Computed values

formula, symmetry, case, theory, principal ¹³C hyperfine coupling constant of smallest magnitude [MHz], ¹³C hyperfine principal value A_2 (intermediate in magnitude) [MHz], largest-magnitude principal component of the carbon-13 HFC tensor [MHz], core polarisation term of the ¹³C isotropic HFCC [MHz]
4H-SiC, P63mc, "W on Si's site, 4H polytype, charge -1, spin 3/2, on the hexagonal site of Si, about C3v symmetry, nucleus: C with 3 Si at 1.85 to 1.86 Å and 1 W at 2.03 Å, 2.03 Å from the atom with the most spin, mean of 3 alike", hybrid DFT (HSE06), -9.39, -11.4, -11.5, 0.88